Calculated properties

According to r2SCAN+rVV10, the (001) surface of antipolar orthorhombic (Pbca) ZrO2 (long axis a, bare, lowest termination found) (remark: not checked against measurements) has a surface energy of 2.02 J/m².